Relaxed structures from a DFT study of Mg on Si's site at the Si core of the 30° Shockley partial in SiC (F-43m)

They can include metastable forms and reference structures, such as a clean host or a free molecule. Learned potentials proposed many of the starting structures, and made any amorphous part.

The defect in the perfect supercell (C288MgSi287, charge +1, net moment 3 μB), relaxed in r2SCAN:
576
Lattice="16.0065 -15.0911 0 16.0065 15.0911 0 0 0 12.3218" pbc="T T T"
C 16.008 -13.204 0
Si 17.786 -12.576 0
C 12.45 -10.687 0
C 17.784 -10.69 0
Si 14.228 -10.059 0
Si 19.561 -10.064 0.001
C 8.893 -8.173 0
C 14.227 -8.174 0
C 19.558 -8.177 0.001
Si 21.333 -7.551 0.004
Si 10.671 -7.544 0
Si 16.004 -7.546 0
C 10.671 -5.659 0
C 16.003 -5.66 0
C 21.313 -5.662 0.01
Si 7.116 -5.03 0
Si 12.449 -5.031 0
Si 17.779 -5.03 0.001
Si 23.091 -5.023 0.024
C 7.115 -3.144 0
C 12.45 -3.145 0
C 17.783 -3.144 0
C 23.115 -3.14 0.003
C 28.462 -3.141 0.001
Si 3.561 -2.515 0
Si 8.893 -2.517 0
Si 14.227 -2.517 0
Si 19.559 -2.513 0.001
Si 24.883 -2.489 0.024
C 3.558 -0.629 0
C 8.893 -0.63 0
C 14.229 -0.631 0
C 19.563 -0.628 0
C 24.892 -0.599 0.01
C 30.239 -0.626 0
Si 0.006 0.002 0.001
Si 5.337 -0.002 0
Si 10.672 -0.004 0
Si 16.006 -0.001 0
Si 21.339 0.004 0.001
Si 26.68 0.011 0.004
C 5.336 1.885 0
C 10.672 1.883 0
C 16.007 1.886 0
C 21.341 1.888 0
C 26.678 1.894 0.001
Si 7.114 2.509 0.001
Si 12.451 2.508 0
Si 17.785 2.515 0
Si 23.118 2.522 0.001
Si 28.459 2.52 0.001
C 7.113 4.397 0.001
C 12.452 4.396 0
C 17.786 4.402 0
C 23.12 4.405 0
Si 8.892 5.018 0.001
Si 14.231 5.026 0
Si 19.564 5.031 0
Si 24.899 5.033 0
C 8.892 6.91 0.001
C 14.23 6.915 0
C 19.565 6.917 0
Si 10.678 7.509 0.009
Si 16.012 7.545 0
Si 21.343 7.547 0
C 16.013 9.432 0
C 21.344 9.433 0
Si 12.486 10.066 0.009
Si 17.793 10.062 0
C 17.788 11.948 0
Si 14.239 12.581 0.001
C 10.781 9.354 0.184
Si 15.118 -12.575 1.541
C 15.117 -10.69 1.54
C 20.453 -10.69 1.54
Si 11.56 -10.058 1.541
Si 16.895 -10.061 1.541
C 11.56 -8.173 1.54
C 16.893 -8.175 1.541
C 22.23 -8.175 1.54
Si 8.004 -7.544 1.54
Si 13.338 -7.545 1.54
Si 18.669 -7.547 1.542
C 8.004 -5.659 1.54
C 13.338 -5.66 1.54
C 18.665 -5.66 1.543
C 24.005 -5.659 1.544
Si 9.782 -5.03 1.54
Si 15.114 -5.031 1.54
C 4.448 -3.144 1.54
C 9.782 -3.145 1.54
C 15.117 -3.145 1.54
C 20.448 -3.142 1.542
C 25.787 -3.14 1.544
Si 6.227 -2.516 1.54
Si 11.56 -2.517 1.54
Si 16.893 -2.515 1.54
Si 22.222 -2.509 1.546
Si 27.569 -2.511 1.542
C 0.892 -0.628 1.541
C 6.226 -0.629 1.54
C 11.561 -0.63 1.54
C 16.895 -0.629 1.54
C 22.228 -0.625 1.542
C 27.567 -0.627 1.54
Si 2.671 0 1.541
Si 8.004 -0.003 1.54
Si 13.339 -0.004 1.54
Si 18.672 0.001 1.54
Si 29.348 0.003 1.541
C 2.669 1.887 1.54
C 8.004 1.884 1.541
C 13.34 1.883 1.54
C 18.674 1.887 1.54
C 24.007 1.896 1.543
C 29.346 1.887 1.54
Si 4.447 2.514 1.541
Si 9.782 2.508 1.541
Si 15.118 2.513 1.54
Si 20.451 2.518 1.54
Si 25.787 2.521 1.542
C 9.783 4.396 1.541
C 15.119 4.4 1.54
C 20.453 4.403 1.54
C 25.788 4.405 1.541
Si 6.224 5.027 1.541
Si 11.565 5.01 1.544
Si 16.898 5.029 1.54
Si 22.231 5.034 1.54
C 16.898 6.917 1.54
C 22.232 6.918 1.54
Si 8.001 7.542 1.542
Si 13.348 7.539 1.543
Si 18.678 7.546 1.54
C 18.678 9.432 1.54
Si 15.138 10.064 1.544
Si 20.457 10.062 1.54
C 15.123 11.949 1.541
Si 16.903 12.578 1.541
Si 20.436 -5.026 1.552
Si 25.779 -5.023 1.569
Si 24.001 0.015 1.552
C 11.573 6.895 1.557
C 13.364 9.428 1.557
C 16.007 -13.205 3.08
Si 17.786 -12.576 3.081
C 12.449 -10.689 3.08
C 17.785 -10.69 3.08
Si 14.227 -10.06 3.081
Si 19.562 -10.062 3.081
C 8.892 -8.173 3.08
C 14.227 -8.175 3.08
C 19.562 -8.175 3.08
Si 10.671 -7.545 3.08
Si 16.004 -7.546 3.081
Si 21.339 -7.546 3.081
C 10.671 -5.659 3.08
C 16.003 -5.66 3.081
C 21.337 -5.658 3.082
Si 7.116 -5.03 3.08
Si 12.448 -5.031 3.08
Si 17.777 -5.029 3.083
Si 23.112 -5.027 3.085
C 7.115 -3.144 3.08
C 12.449 -3.145 3.08
C 17.782 -3.143 3.081
C 23.117 -3.142 3.082
C 28.457 -3.144 3.08
Si 3.561 -2.514 3.081
Si 8.894 -2.516 3.08
Si 14.227 -2.517 3.08
Si 19.557 -2.512 3.082
Si 24.893 -2.507 3.085
C 3.559 -0.628 3.081
C 8.893 -0.63 3.081
C 14.228 -0.631 3.08
C 19.561 -0.627 3.081
C 24.897 -0.624 3.082
C 30.235 -0.629 3.08
Si 0.003 0.001 3.081
Si 5.337 -0.001 3.081
Si 10.672 -0.004 3.081
Si 16.006 -0.001 3.08
Si 21.337 0.005 3.082
Si 26.677 0.004 3.081
C 5.336 1.886 3.08
C 10.672 1.883 3.081
C 16.007 1.885 3.08
C 21.34 1.889 3.081
C 26.677 1.888 3.08
Si 7.114 2.513 3.081
Si 12.452 2.506 3.081
Si 17.785 2.515 3.08
Si 23.117 2.522 3.083
Si 28.456 2.517 3.081
C 7.115 4.401 3.08
C 12.454 4.393 3.084
C 17.786 4.402 3.08
C 23.119 4.406 3.081
Si 8.893 5.026 3.081
Si 14.232 5.025 3.081
Si 19.564 5.032 3.08
Si 24.898 5.034 3.081
C 8.893 6.916 3.08
C 14.234 6.913 3.083
C 19.565 6.917 3.08
Si 10.672 7.538 3.084
Si 16.014 7.544 3.081
Si 21.344 7.547 3.08
C 10.678 9.428 3.1
C 16.016 9.431 3.084
C 21.344 9.433 3.08
Si 12.457 10.062 3.084
Si 17.795 10.062 3.081
C 17.788 11.948 3.081
Si 14.232 12.578 3.081
Si 15.118 -12.575 4.62
C 15.117 -10.69 4.62
C 20.453 -10.689 4.621
Si 11.56 -10.059 4.62
Si 16.895 -10.061 4.621
C 11.559 -8.174 4.62
C 16.895 -8.175 4.621
C 22.231 -8.174 4.621
Si 8.004 -7.544 4.62
Si 13.337 -7.546 4.62
Si 18.671 -7.546 4.621
C 8.004 -5.658 4.62
C 13.337 -5.66 4.62
C 18.671 -5.659 4.621
C 24.006 -5.658 4.62
Si 9.782 -5.03 4.62
Si 15.113 -5.031 4.621
Si 20.446 -5.028 4.62
Si 25.78 -5.024 4.62
C 4.449 -3.143 4.62
C 9.782 -3.145 4.621
C 15.116 -3.145 4.621
C 20.449 -3.142 4.621
C 25.786 -3.141 4.62
Si 6.227 -2.515 4.62
Si 11.56 -2.517 4.621
Si 16.892 -2.514 4.621
Si 22.225 -2.511 4.621
Si 27.567 -2.512 4.62
C 0.891 -0.628 4.62
C 6.226 -0.629 4.621
C 11.561 -0.631 4.621
C 16.894 -0.629 4.621
C 22.229 -0.626 4.621
C 27.567 -0.628 4.62
Si 2.67 0 4.621
Si 8.005 -0.002 4.621
Si 13.34 -0.005 4.621
Si 18.671 0.002 4.62
Si 24.006 0.006 4.621
Si 29.347 0.002 4.62
C 2.668 1.887 4.621
C 8.004 1.886 4.621
C 13.341 1.882 4.621
C 18.673 1.888 4.62
C 24.008 1.89 4.62
C 29.345 1.887 4.62
Si 4.447 2.514 4.621
Si 9.783 2.511 4.621
Si 15.119 2.511 4.621
Si 20.45 2.518 4.62
Si 25.787 2.518 4.62
C 9.783 4.4 4.621
C 15.12 4.399 4.621
C 20.452 4.403 4.62
C 25.788 4.403 4.62
Si 6.224 5.029 4.621
Si 11.563 5.022 4.62
Si 16.899 5.029 4.62
Si 22.23 5.035 4.62
C 11.565 6.911 4.621
C 16.9 6.916 4.62
C 22.232 6.919 4.62
Si 8.001 7.544 4.621
Si 13.344 7.542 4.62
Si 18.679 7.546 4.62
C 13.346 9.43 4.621
C 18.68 9.432 4.62
Si 15.126 10.062 4.62
Si 20.458 10.062 4.62
C 15.12 11.947 4.62
Si 16.9 12.577 4.62
C 10.678 9.428 6.141
C 16.007 -13.205 6.161
Si 17.786 -12.576 6.161
C 12.449 -10.689 6.161
C 17.785 -10.69 6.161
Si 14.227 -10.06 6.16
Si 19.562 -10.062 6.16
C 8.892 -8.173 6.161
C 14.227 -8.175 6.161
C 19.562 -8.174 6.161
Si 10.671 -7.545 6.161
Si 16.004 -7.546 6.16
Si 21.339 -7.546 6.16
C 10.671 -5.659 6.161
C 16.003 -5.66 6.16
C 21.337 -5.658 6.159
Si 7.116 -5.03 6.161
Si 12.448 -5.031 6.161
Si 17.777 -5.029 6.158
Si 23.112 -5.027 6.156
C 7.115 -3.144 6.161
C 12.449 -3.145 6.161
C 17.782 -3.143 6.16
C 23.117 -3.141 6.16
C 28.457 -3.144 6.161
Si 3.561 -2.514 6.16
Si 8.894 -2.516 6.161
Si 14.227 -2.517 6.161
Si 19.557 -2.512 6.159
Si 24.893 -2.507 6.156
C 3.559 -0.628 6.16
C 8.893 -0.63 6.161
C 14.229 -0.631 6.161
C 19.561 -0.627 6.16
C 24.897 -0.624 6.159
C 30.235 -0.629 6.161
Si 0.003 0.001 6.16
Si 5.337 -0.001 6.161
Si 10.672 -0.004 6.161
Si 16.006 -0.001 6.161
Si 21.337 0.005 6.159
Si 26.677 0.004 6.16
C 5.336 1.886 6.161
C 10.672 1.883 6.16
C 16.007 1.885 6.161
C 21.34 1.889 6.16
C 26.677 1.888 6.161
Si 7.115 2.513 6.16
Si 12.452 2.506 6.16
Si 17.785 2.515 6.161
Si 23.117 2.522 6.158
Si 28.456 2.517 6.16
C 7.115 4.401 6.161
C 12.454 4.393 6.157
C 17.786 4.402 6.161
C 23.119 4.406 6.16
Si 8.893 5.026 6.16
Si 14.232 5.025 6.16
Si 19.564 5.032 6.161
Si 24.898 5.034 6.16
C 8.894 6.916 6.161
C 14.234 6.913 6.158
C 19.565 6.917 6.161
Si 10.672 7.538 6.157
Si 16.014 7.544 6.16
Si 21.344 7.547 6.161
C 16.016 9.431 6.157
C 21.344 9.433 6.161
Si 12.457 10.062 6.157
Si 17.795 10.062 6.16
C 17.788 11.948 6.16
Si 14.232 12.578 6.16
Si 15.118 -12.575 7.7
C 15.117 -10.69 7.701
C 20.453 -10.69 7.701
Si 11.56 -10.058 7.7
Si 16.895 -10.061 7.7
C 11.56 -8.173 7.701
C 16.893 -8.175 7.7
C 22.23 -8.175 7.701
Si 8.004 -7.544 7.701
Si 13.338 -7.545 7.701
Si 18.669 -7.547 7.699
C 8.004 -5.659 7.701
C 13.338 -5.66 7.701
C 18.665 -5.66 7.698
C 24.005 -5.659 7.697
Si 9.782 -5.03 7.701
Si 15.114 -5.031 7.701
Si 20.436 -5.026 7.689
Si 25.778 -5.023 7.671
C 4.448 -3.144 7.701
C 9.782 -3.145 7.701
C 15.117 -3.145 7.701
C 20.448 -3.142 7.699
C 25.786 -3.14 7.697
Si 6.227 -2.516 7.701
Si 11.56 -2.517 7.701
Si 16.893 -2.515 7.701
Si 22.222 -2.509 7.695
Si 27.569 -2.511 7.699
C 0.892 -0.628 7.7
C 6.226 -0.629 7.701
C 11.561 -0.63 7.701
C 16.895 -0.629 7.701
C 22.228 -0.625 7.699
C 27.567 -0.627 7.701
Si 2.671 0.001 7.7
Si 8.004 -0.003 7.701
Si 13.339 -0.004 7.701
Si 18.672 0.002 7.701
Si 24.001 0.015 7.689
Si 29.348 0.003 7.7
C 2.669 1.887 7.701
C 8.004 1.884 7.7
C 13.34 1.883 7.701
C 18.674 1.887 7.701
C 24.007 1.896 7.698
C 29.346 1.887 7.701
Si 4.447 2.514 7.7
Si 9.782 2.508 7.7
Si 15.118 2.513 7.701
Si 20.451 2.518 7.701
Si 25.788 2.521 7.699
C 9.783 4.396 7.7
C 15.119 4.4 7.701
C 20.453 4.403 7.701
C 25.788 4.405 7.7
Si 6.224 5.027 7.7
Si 11.565 5.01 7.697
Si 16.898 5.029 7.701
Si 22.231 5.034 7.701
C 11.573 6.895 7.685
C 16.898 6.916 7.701
C 22.232 6.918 7.701
Si 8.001 7.542 7.699
Si 13.348 7.539 7.698
Si 18.678 7.546 7.701
C 13.364 9.428 7.684
C 18.678 9.432 7.701
Si 15.138 10.064 7.697
Si 20.457 10.062 7.701
C 15.123 11.949 7.7
Si 16.903 12.579 7.7
C 10.781 9.354 9.056
C 16.008 -13.204 9.241
Si 17.786 -12.576 9.241
C 12.45 -10.687 9.241
C 17.784 -10.69 9.241
Si 14.228 -10.059 9.241
Si 19.561 -10.064 9.24
C 8.893 -8.173 9.241
C 14.227 -8.174 9.241
C 19.558 -8.177 9.24
Si 21.333 -7.551 9.238
Si 10.671 -7.545 9.241
Si 16.004 -7.545 9.241
C 10.671 -5.659 9.241
C 16.003 -5.66 9.241
C 21.313 -5.662 9.232
Si 7.116 -5.03 9.241
Si 12.449 -5.031 9.241
Si 17.779 -5.03 9.24
Si 23.091 -5.023 9.217
C 7.115 -3.144 9.241
C 12.45 -3.145 9.241
C 17.783 -3.144 9.241
C 23.115 -3.139 9.238
C 28.462 -3.141 9.24
Si 3.561 -2.515 9.241
Si 8.893 -2.517 9.241
Si 14.227 -2.517 9.241
Si 19.559 -2.513 9.241
Si 24.883 -2.489 9.217
C 3.558 -0.629 9.241
C 8.893 -0.63 9.241
C 14.229 -0.63 9.241
C 19.563 -0.628 9.241
C 24.892 -0.599 9.231
C 30.239 -0.626 9.241
Si 0.006 0.002 9.24
Si 5.337 -0.002 9.241
Si 10.672 -0.004 9.241
Si 16.006 -0.001 9.241
Si 21.339 0.004 9.24
Si 26.68 0.011 9.238
C 5.336 1.885 9.241
C 10.672 1.883 9.241
C 16.007 1.886 9.241
C 21.341 1.888 9.241
C 26.678 1.894 9.24
Si 7.114 2.509 9.24
Si 12.451 2.508 9.242
Si 17.785 2.515 9.241
Si 23.118 2.522 9.24
Si 28.459 2.52 9.24
C 7.113 4.397 9.241
C 12.452 4.396 9.241
C 17.786 4.402 9.241
C 23.12 4.405 9.241
Si 8.892 5.018 9.24
Si 14.231 5.026 9.241
Si 19.564 5.032 9.241
Si 24.899 5.033 9.241
C 8.892 6.91 9.24
C 14.23 6.915 9.241
C 19.565 6.917 9.241
Si 10.678 7.508 9.232
Si 16.012 7.545 9.241
Si 21.343 7.547 9.241
C 16.013 9.432 9.241
C 21.344 9.433 9.241
Si 12.487 10.067 9.232
Si 17.793 10.062 9.241
C 17.788 11.948 9.241
Si 14.239 12.581 9.24
Si 15.122 -12.572 10.781
C 15.118 -10.687 10.781
C 20.447 -10.696 10.782
Si 11.561 -10.058 10.781
Si 16.896 -10.06 10.781
C 11.56 -8.173 10.781
C 16.894 -8.175 10.781
C 22.209 -8.195 10.781
Si 8.004 -7.544 10.781
Si 13.338 -7.545 10.781
Si 18.67 -7.547 10.782
C 8.004 -5.659 10.781
C 13.338 -5.66 10.781
C 18.667 -5.66 10.781
C 23.791 -5.736 10.781
Si 9.782 -5.03 10.781
Si 15.114 -5.031 10.781
Si 20.44 -5.028 10.782
Mg 25.786 -5.029 10.781
C 4.448 -3.144 10.781
C 9.782 -3.145 10.781
C 15.117 -3.145 10.781
C 20.451 -3.143 10.781
C 25.788 -2.912 10.781
Si 6.227 -2.516 10.781
Si 11.56 -2.517 10.781
Si 16.893 -2.515 10.781
Si 22.225 -2.51 10.781
Si 27.596 -2.49 10.782
C 0.891 -0.628 10.781
C 6.226 -0.629 10.781
C 11.561 -0.631 10.781
C 16.895 -0.629 10.781
C 22.23 -0.626 10.781
C 27.579 -0.6 10.781
Si 2.67 -0.001 10.782
Si 8.004 -0.003 10.781
Si 13.339 -0.004 10.781
Si 18.672 0.001 10.781
Si 24.004 0.012 10.781
Si 29.361 0.013 10.781
C 2.667 1.885 10.781
C 8.004 1.884 10.781
C 13.34 1.883 10.781
C 18.674 1.887 10.781
C 24.008 1.894 10.781
C 29.349 1.895 10.781
Si 4.445 2.509 10.782
Si 9.783 2.508 10.781
Si 15.118 2.513 10.781
Si 20.452 2.518 10.781
Si 25.788 2.521 10.781
C 9.783 4.397 10.781
C 15.118 4.4 10.781
C 20.453 4.403 10.781
C 25.788 4.405 10.781
Si 6.219 5.011 10.782
Si 11.563 5.017 10.781
Si 16.898 5.03 10.781
Si 22.231 5.034 10.781
C 11.564 6.909 10.781
C 16.898 6.917 10.781
C 22.232 6.918 10.781
Si 7.99 7.51 10.781
Si 13.345 7.542 10.781
Si 18.677 7.546 10.781
C 13.348 9.431 10.781
C 18.678 9.432 10.781
Si 15.131 10.063 10.781
Si 20.457 10.062 10.781
C 15.122 11.948 10.781
Si 16.903 12.578 10.781
